amorphous HfO2 with 6.7 OH per nm², surface O atom (bonded to 2 H and Hf; donating 2 H bonds to O; 1.3 Å below the adsorbate-free surface's top heavy atom) beside reacted tBuCOOH (split into C5H9O2 (on Hf) and H (on O)), coverage 0.84 per nm²; PBEsol ΔSCF on r²SCAN+rVV10 geometries (remark: its lab check passed, but had no case like this; one small patch, and a learned potential made the glass; other products may be lower); core-level O 1s binding energy (from the vacuum level of the adsorbate-free surface, calibrated to one measured line): 538.17 eV; core-level O 1s binding-energy shift (relative to the substrate's own line): 3.66 eV